{"compound": "CaPtTe", "space_group": "I41md", "method": "PBEsol", "electronic DOS in a window of about ±0.2 eV centered on the Fermi energy [states/eV per atom]": 0.339, "VRH shear modulus G [GPa]": 15.98, "polycrystalline Young's modulus (Hill) [GPa]": 44.80, "elastic modulus C11 [GPa]": 96.57, "elastic modulus C12 [GPa]": 49.97, "elastic modulus C13 [GPa]": 66.04}
{"compound": "VWP2", "space_group": "Imm2", "method": "r2SCAN+D3(BJ)-ATM", "electronic DOS in a window of about ±0.2 eV centered on the Fermi energy [states/eV per atom]": 0.475, "⟨vF⟩ [10⁵ m/s]": 4.141, "direction-averaged Drude plasma frequency [eV]": 4.187, "ρ × λ (directional average) [10⁻¹⁶ Ω m²]": 12.94}
{"compound": "Y2Ir2In", "space_group": "Immm", "system": "+1.5% biaxial strain in the (100) plane", "method": "r2SCAN", "electronic DOS in a window of about ±0.2 eV centered on the Fermi energy [states/eV per atom]": 0.646, "strain energy [meV per atom]": 4.680, "average in-plane stress (tensile positive) [GPa]": 2.173}
{"compound": "La2CoSn", "space_group": "R3m", "system": "biaxially strained by -0.8% in the (11-20) plane", "method": "PBEsol", "electronic DOS in a window of about ±0.2 eV centered on the Fermi energy [states/eV per atom]": 0.891, "⟨vF⟩ [10⁵ m/s]": 2.459, "strain energy [meV per atom]": 0.737, "average in-plane stress (tensile positive) [GPa]": -0.614}